Calculated properties

compound & symmetry & method & result \\
\hline
CsCuZrSeS$_2$ & Cmcm & r2SCAN+rVV10 & calculated least direct gap 0.64 eV \\
Cr5Mn & Cmmm & r2SCAN & nearest neighbours (Cr–Cr) 2.58 Å; nearest neighbours (Cr–Mn) 2.58 Å \\
barium strontium niobium oxide (BaSr$_3$Nb$_4$O$_{12}$) & P4/mmm & r2SCAN & mean Bader basin volume (Ba) 21.1 Å³; mean Bader basin volume (Sr) 16.6 Å³; mean Bader basin volume (Nb) 9.8 Å³; mean Bader basin volume (O) 13.0 Å³ \\
strontium palladium germanide (SrPd$_4$Ge$_{12}$) & Im$\bar{3}$ & r2SCAN & volume 19.2 Å³/atom \\